{"compound": "ferroelectric orthorhombic hafnium dioxide", "system": "H_i-V_Hf, charge state -3, C1 symmetry", "method": "r²SCAN", "hydrogen–oxygen bond distance in the defect center [Å]": 0.968, "H···O distance from the defect H atom to the nearest acceptor it points toward [Å]": 2.322, "net spin magnetic moment [μ_B]": 0}
{"compound": "the reaction CH3N* → CH2N* + H* on Si-terminated Mo3Si(110)", "method": "optB88-vdW//rev-vdW-DF2", "remark": "not checked against measurements", "energy change of the surface reaction, each species adsorbed on its own [eV]": 0.59}
{"compound": "non-crystalline In–Ga–Zn oxide with [In]:[Ga]:[Zn] = 2:1:1", "system": "O atom (neighbours Zn at 2.03 Å (which has 3 O), Zn at 2.04 Å (4 O), In at 2.19 Å (5 O), In at 2.23 Å (6 O); 2.52 Å from the defect) at interstitial H (charge -1; as H on metal; nearest metals Zn at 1.7 Å, In at 2.0 Å, Ga at 2.7 Å, In at 3.2 Å and In at 3.3 Å)", "method": "HSE06 on r2SCAN geometries", "remark": "such values missed their lab check; a learned potential made the glass; usually not the lowest form at this charge", "¹⁷O quadrupolar coupling constant C_Q [MHz]": 1.79, "ηQ": 0.49}
{"compound": "aqueous conversion of C4H5O5⁻ (singlet, closed by a hydrogen bond from an acidic OH to another of its oxygens, protonated at alcohol O and carboxyl O) to C4H5O5⁻ (singlet, protonated at alcohol O and carboxyl O)", "system": "ligand, in any protonation state: L-malate", "method": "LC-ωPBE-D3(BJ)/SMD//B3LYP-D4 with no outer waters", "remark": "not checked against measurements", "standard-state Gibbs free energy change (25 °C) [kJ/mol]": 16.8}
{"compound": "the gas-phase dissociative ionization e⁻ + MeN=CH2 → CH3NCH + H⁺ + 2 e⁻", "system": "parent molecule: N-methylmethanimine", "method": "ωB97M-V//ωB97X-D3(BJ)", "thermochemical threshold at 0 K [eV]": 17.56}
{"compound": "W (tungsten)", "space_group": "Im-3m", "system": "(320) surface, unreconstructed (110) vicinal", "method": "GGA-PBEsol", "remark": "not checked against measurements", "surface formation energy [J m⁻²]": 3.9, "lab value": "W (Im-3m): mean surface energy 2.9 J/m²"}
{"compound": "gas-phase oxidative addition Ir(EtCp) + SiH2Cl2 → Ir(SiH2Cl)(EtCp)Cl", "method": "collision theory for hard spheres 5 Å across", "remark": "not checked against measurements; no saddle was found, and the real rate may be far lower; needs a change of spin, so may be far slower; may be far slower at low pressure", "singlet-channel upper bound on log₁₀[k∞(100 °C)/(cm³ molecule⁻¹ s⁻¹)]": -9.6, "singlet-channel upper bound on log₁₀[k∞(200 °C)/(cm³ molecule⁻¹ s⁻¹)]": -9.5, "singlet-channel upper bound on log₁₀[k∞(300 °C)/(cm³ molecule⁻¹ s⁻¹)]": -9.5, "singlet-channel upper bound on log₁₀[k∞(400 °C)/(cm³ molecule⁻¹ s⁻¹)]": -9.5}
{"compound": "amorphous Ga-Zn oxide (Ga:Zn = 1:2)", "system": "O atom (bonded to 1 Ga and 3 Zn; 3.69 Å from the defect) at interstitial H (charge +1; as a hydroxyl; nearest metals Zn at 2.5 Å, Zn at 2.5 Å, Zn at 2.5 Å, Zn at 2.9 Å and Ga at 2.9 Å)", "method": "LAK on r2SCAN geometries", "remark": "such values missed their lab check; a learned potential made the glass", "¹⁷O quadrupolar coupling constant C_Q [MHz]": 3.02}
{"compound": "NiCl adsorbed on Al/Ni-terminated NiAl(110) precovered with 7.5 AlCl per nm²", "system": "0.94 nm² cell", "method": "RPBE//rev-vdW-DF2", "remark": "the same calculation in rev-vdW-DF2 missed its lab check on clean surfaces; the layer rearranges into a higher form than its reference, and a lower one may exist", "formation energy relative to Ni(s), HCl(g) and H2(g) [eV]": 0.56, "change in adsorption energy relative to the clean surface (positive = weaker binding) [eV]": 0.78}
{"compound": "gas-phase reaction WCl2(OiPr)4 → WCl(OiPr)4 + Cl", "method": "r2SCAN-D4//PBE0-D3(BJ)", "bond dissociation enthalpy at 298 K [kJ/mol]": 355.3}
{"compound": "gaseous InMeBr", "system": "name: bromo(methyl)indium", "method": "PBE0-D3(BJ)//ωB97X-D3(BJ)", "remark": "not checked against measurements", "vertical ionization energy [eV]": 7.81, "adiabatic ionization potential [eV]": 6.83, "electron affinity at the fixed neutral geometry [eV]": 1.60, "electron affinity E(optimized neutral) − E(optimized anion) [eV]": 2.06, "vertical detachment energy of the anion [eV]": 2.30}
{"compound": "non-crystalline In–Ga–Zn oxide with [In]:[Ga]:[Zn] = 2:1:2", "system": "Ga atom (bonded to 4 O; 2.93 Å from the defect) at interstitial H (charge -1; as a hydroxyl; nearest metals Zn at 2.5 Å, In at 2.7 Å, Ga at 2.7 Å, Ga at 2.9 Å and Ga at 3.0 Å)", "method": "r²SCAN", "remark": "such values missed their lab check; a learned potential made the glass; it may ionize in a larger cell; metals trap two of the electrons, and in HSE06 such forms are almost never as stable as charge +1; includes a lasting rearrangement of the glass", "C_Q (e²qQ/h) of ⁷¹Ga [MHz]": 26.8, "ηQ": 0.37}
{"compound": "BH2F adsorbed on the Rh (211) facet", "method": "RPBE//rev-vdW-DF2", "remark": "the same calculation in rev-vdW-DF2 missed its lab check on binding energies; some starts fell apart, so it may be short-lived", "harmonic ΔG_ads at 200 °C, 10 Pa [eV]": -0.44, "harmonic ΔG_ads at 300 °C, 10 Pa [eV]": -0.19, "harmonic ΔG_ads at 400 °C, 10 Pa [eV]": 0.04}
{"compound": "gas-phase reaction [ZnMe(vinyl)]2 → 2 ZnMe(vinyl)", "method": "r2SCAN-D4//PBE0-D3(BJ)", "remark": "not checked against measurements; the dimer is a loose pair", "heat of dissociation at 298 K [kJ/mol]": 34.3}
{"compound": "amorphous InGaZnO4", "system": "In atom (bonded to 6 O; 3.79 Å from the defect) at an O vacancy (charge 0; the missing O was bonded to 2 In and 2 Zn; nearest metals In at 1.4 Å, Zn at 1.8 Å, In at 2.4 Å, Zn at 2.8 Å and In at 3.8 Å)", "method": "LAK on r2SCAN geometries", "remark": "such values missed their lab check, which had only other elements; a learned potential made the glass", "QCC C_Q for In-115 [MHz]": 229}
{"compound": "SiMe4 adsorbed on β-Si3N4(0001) with 6.0 NH2 and 6.0 NH per nm²", "system": "undissociated, 0.67 molecules/nm²", "method": "r2SCAN+rVV10", "net atoms-in-molecules (Bader) charge on the adsorbate [e]": -0.01, "vacuum energy level shift on adsorption [eV]": 0.09}
{"compound": "Al(SiH3)(g) + e⁻ → Al(g) + SiH3⁻(g)", "method": "CCSD(T)//ωB97X-D3(BJ)", "remark": "not checked against measurements", "thermochemical threshold at 0 K [eV]": 1.05}
{"compound": "gallium–gold neutral-atom pair in isolation", "system": "lowest electronic state found, relative to the separated-atom limit", "method": "scalar-relativistic MP2", "remark": "not checked against measurements", "interaction energy at a separation of 1.5 Å [eV]": 16.65, "interaction energy at a separation of 1.6 Å [eV]": 8.934, "interaction energy at a separation of 1.8 Å [eV]": 0.855, "interaction energy at a separation of 2 Å [eV]": -2.287, "interaction energy at a separation of 2.2 Å [eV]": -3.319}
{"compound": "splitting of a free RhOF2 molecule into neutral RhF2 and O fragments", "method": "r2SCAN-D4//ωB97X-D3(BJ)", "remark": "not checked against measurements", "0 K bond dissociation energy [eV]": 3.79}
{"compound": "gas-phase activation of NH3 by Ir(acac) to give the oxidative addition product IrH(acac)(NH2)", "system": "acac: acetylacetonate", "method": "r2SCAN-D4//ωB97X-D3(BJ)", "remark": "the same calculation in ωB97M-V missed its lab check on activation energies", "activation enthalpy at 298 K relative to the separated reactants on the singlet surface [kJ/mol]": -84.9}
{"compound": "H-covered Si0.5Ge0.5(100) surface (2×1, 1 H on each dimer atom)", "system": "etch step (*GeH)(*Si)2SiF + HF(g) + H2O(g) → (*GeH)(*Si)SiF2 + *SiH + H2O(g) (HF breaking the Si-Si back bond, with H2O as the proton's relay), initial coordination shell of Si: F at 1.62 Å, two Si at 2.35 and 2.36 Å, Ge at 2.46 Å, rupture of the 2.36 Å bond, supercell area 1.22 nm²", "method": "RPBE//r2SCAN+rVV10", "remark": "r2SCAN+rVV10 missed its lab check on barriers; one random arrangement of the alloy", "E_act (adsorbed reactants → TS) [eV]": 1.52, "barrier height relative to the separated reactants [eV]": 1.21, "activation energy of the reverse reaction starting from the adsorbed products [eV]": 1.58}
{"compound": "HfO2 (polar orthorhombic Pca2₁) doped with Sr on 3.12% of the cation sublattice and charge-balanced by vacancies on 1.56% of O sites", "system": "coherent with the (111) plane of the polar phase at +1% biaxial strain, in its own most stable orientation, one SQS supercell (Hf31SrO63)", "method": "GGA-PBEsol", "remark": "not checked against measurements", "ΔE vs. polar Pca21 film [meV per formula unit]": 0.0}
{"compound": "clean Ru(0001) surface", "system": "Cl atom (bonded to 3 Ru of the surface) of the adsorbed product of the step MoOCl4 → MoOCl3* + Cl*, adsorbate coverage of 0.99 per nm²", "method": "RPBE ΔSCF on r2SCAN+rVV10 geometries", "remark": "not checked against measurements; the product may have lower forms", "Cl 2p3/2 core-level shift (CLS) from Cl bound to Mo in gas-phase MoOCl4 after conversion to the vacuum scale by adding the adsorbate-free surface's work function [eV]": -1.94}
{"compound": "antiparallel bilayer SnS2 with AbC AcB stacking", "system": "with +2% biaxial strain applied, stacking notation starts at the bottom, capitals mark anions", "method": "optB86b-vdW", "remark": "not checked against measurements", "potential step (top vacuum minus bottom vacuum) [mV]": 25.1, "interlayer shear mode frequency in the rigid-layer approximation [cm⁻¹]": 21.6, "rigid-layer breathing mode frequency [cm⁻¹]": 32.8, "⟨φ⟩_top − ⟨φ⟩_bottom (layer averages of the electrostatic potential at the atoms) [mV]": 25.1}